Calculated properties

Cd₃ZnTe₂S₂ (Pmm2, #25) by WC (remark: doubtful: it includes the strain energy of another functional's geometry) -> energy of mixing from Cd3ZnS4 and Cd3ZnTe4 in the Pmm2 structure 39.32 meV/atom